First-principles data

Within r2SCAN+rVV10, a surface Ru atom (bonded to O and 9 Ru, and to Zn of the adsorbate; 1.2 Å below the adsorbate-free surface's top heavy atom) beside intact adsorbed ZnMe2 on 0.25 ML O(hcp)/Ru(0001)-(2×2) (coverage 0.99 × 10¹⁴ cm⁻²) (remark: at best metastable, as a reacted form is lower) is found to have a bond length Ru-O of 2.04 Å, a shortest bond length Ru-Ru of 2.54 Å, a longest bond length Ru-Ru of 2.86 Å and a bond length Ru-Zn (to the adsorbate) of 2.83 Å.